Simulation summary

| Formula | System | Method | Remark | Arrhenius activation energy of molecular desorption (250 °C) [eV] | Log10 of the prefactor of molecular desorption in s⁻¹ (250 °C) | Log10 of the rate constant of molecular desorption in s⁻¹ (150 °C) | Log10 of the rate constant of molecular desorption in s⁻¹ (250 °C) | Log10 of the rate constant of molecular desorption in s⁻¹ (350 °C) |
|---|---|---|---|---|---|---|---|---|
| bare W(110) | tetrakis(dimethylamido)hafnium adsorbed on a full inhibitor layer of butyl(dimethylamino)dimethylsilane (bound by SiMe2(nBu)(NMe2) → SiC8H20N* + ½ H2; 2.0 per nm²), less one molecule per cell,, 1.48 nm² cell | transition-state theory on r²SCAN+rVV10 | not checked against measurements; with estimated vibrations | 0.75 | 19.1 | 10.1 | 11.8 | 13.0 |
| amorphous SiO2 film surface with an areal OH density of 4.1/nm² | (benzene)(1,3-cyclohexadiene)ruthenium adsorbed on a full inhibitor layer of (dimethylamino)trimethylsilane (bound by SiMe3(NMe2) + H* → SiC3H9* + C2H7N; 2.8 per nm²), less one molecule per cell,, 1.45 nm² of surface per supercell | transition-state theory on r²SCAN+rVV10 | not checked against measurements; one patch of a glass that a learned potential made; the slab has a lower form; with estimated vibrations | 0.60 | 17.9 | 10.8 | 12.2 | 13.1 |